Calculated properties

## CuIn$_5$ [I4/mcm, no. 140]
DFT (r2SCAN) results
mean Bader basin volume (Cu): 16.5 Å³
mean Bader basin volume (In): 24.7 Å³